First-principles data

Hf3Ta3BC5 in Cm, +1.6% biaxial strain in the (001) plane by r²SCAN -> average DOS within approximately ±0.4 eV of the Fermi level 0.247 states/eV per atom
NbWFe2Ga4Ge4 in I-42m by PBEsol (remark: not the ground state) -> average DOS within approximately ±0.4 eV of the Fermi level 0.607 states/eV per atom, degree of spin polarisation around E<sub>F</sub> -18.08 %, maximum local spin moment 1.738 μB